1. ScAgAu4 (C2/m): r2SCAN electrons per atom (filled shells, Sc 3d) 1.9, band centre from the Fermi level (filled shells, Sc 3d) -2.87 eV, electrons per atom (filled shells, Ag 4d) 9.8, band centre from the Fermi level (filled shells, Ag 4d) -4.60 eV, electrons per atom (filled shells, Au 5d) 9.7, band centre from the Fermi level (filled shells, Au 5d) -4.59 eV
2. CaNpCl6 (R-3): r2SCAN+rVV10 effective density of valence states at 300 K 9.8e+20 per cm³, distance to the next valence band of its spin 0.00 eV, distance to the valence top of the other spin 1.04 eV